Computed values

SrMoO4(001) (I41/a)/SrBi2Ta2O9(100) (Cmc21) heterostructure
functional: r2SCAN+rVV10 with HSE06 band edges
valence band offset ΔEv (positive if lower in SrBi2Ta2O9): -0.66 eV
conduction band offset ΔEc (positive if lower in SrBi2Ta2O9): 0.79 eV

Cu2ZnGeS4(110) (I-42m)/YNiSb(110) (F-43m) heterostructure
functional: r2SCAN+rVV10 with HSE06 band edges
valence band offset ΔEv (positive if lower in YNiSb): -0.81 eV
conduction band offset ΔEc (positive if lower in YNiSb): 0.45 eV

P41212 SiO2(100) on Aea2 Si2CN4(100)
functional: r2SCAN+rVV10 with HSE06 band edges
valence band offset ΔEv (positive if lower in Si2CN4): -1.62 eV
conduction band offset ΔEc (positive if lower in Si2CN4): 0.16 eV

InSb(110) (F-43m)/YScO3(001) (Pnma) heterostructure
functional: r2SCAN+rVV10 with HSE06 band edges
valence band offset ΔEv (positive if lower in YScO3): 2.88 eV

R-3m Ba2PCl(10-14) on P42/m PdS(001)
functional: r2SCAN+rVV10 with HSE06 band edges
valence band offset ΔEv (positive if lower in PdS): 0.54 eV
conduction band offset ΔEc (positive if lower in PdS): 1.47 eV

TaVO5(010) (Pnma)/SrF2(111) (Fm-3m) heterostructure
functional: r2SCAN+rVV10 with HSE06 band edges
valence band offset ΔEv (positive if lower in SrF2): 1.69 eV
conduction band offset ΔEc (positive if lower in SrF2): -3.88 eV

AgAlTe2(101) (I-42d)/HfS2(0001) (P-3m1) heterostructure
functional: r2SCAN+rVV10 with HSE06 band edges
valence band offset ΔEv (positive if lower in HfS2): 1.18 eV
conduction band offset ΔEc (positive if lower in HfS2): 1.30 eV

I41/a NbO2(101) on P4/nmm Ba2OTe(001)
functional: r2SCAN+rVV10 with HSE06 band edges
valence band offset ΔEv (positive if lower in Ba2OTe): 0.71 eV
conduction band offset ΔEc (positive if lower in Ba2OTe): -0.19 eV

La2O3(01-11) (P-3m1)/GeSe(100) (Pnma) heterostructure
functional: r2SCAN+rVV10 with HSE06 band edges
valence band offset ΔEv (positive if lower in GeSe): -2.50 eV
conduction band offset ΔEc (positive if lower in GeSe): 1.45 eV

Gd2O3(110) (Ia-3)/ZnTe(110) (F-43m) heterostructure
functional: r2SCAN+rVV10 with HSE06 band edges
remark: 4f levels left out
valence band offset ΔEv (positive if lower in ZnTe): -1.42 eV
conduction band offset ΔEc (positive if lower in ZnTe): 1.94 eV

GeS(001) (Pnma)/TeO3(01-12) (R-3c) heterostructure
functional: r2SCAN+rVV10 with HSE06 band edges
valence band offset ΔEv (positive if lower in TeO3): 1.87 eV
conduction band offset ΔEc (positive if lower in TeO3): 0.41 eV

MgO2H2(0001) (P-3m1)/TiO2(101) (P42/mnm) heterostructure
functional: r2SCAN+rVV10 with HSE06 band edges
valence band offset ΔEv (positive if lower in TiO2): 1.75 eV
conduction band offset ΔEc (positive if lower in TiO2): 4.92 eV

InGaP2(001) (P-4m2) [zincblende (100)]/MgGeP2(001) (I-42d) heterostructure
functional: r2SCAN+rVV10 with HSE06 band edges
remark: not checked against measurements
valence band offset ΔEv (positive if lower in MgGeP2): 0.30 eV
conduction band offset ΔEc (positive if lower in MgGeP2): 0.00 eV

MnTe(10-12) (P63/mmc)/BaTiO3(100) (Amm2) heterostructure
functional: r2SCAN+rVV10 with HSE06 band edges
valence band offset ΔEv (positive if lower in BaTiO3): 3.48 eV
conduction band offset ΔEc (positive if lower in BaTiO3): 1.03 eV

As2Te3(001) (C2/m)/Sr2PdO3(001) (Immm) heterostructure
functional: r2SCAN+rVV10 with HSE06 band edges
valence band offset ΔEv (positive if lower in Sr2PdO3): 0.95 eV
conduction band offset ΔEc (positive if lower in Sr2PdO3): -0.41 eV

I-42d CdSnP2(110) on P-4m2 AlInAs2(100) [zincblende (110)]
functional: r2SCAN+rVV10
remark: not checked against measurements
valence band offset ΔEv (positive if lower in AlInAs2): -0.17 eV
conduction band offset ΔEc (positive if lower in AlInAs2): -0.47 eV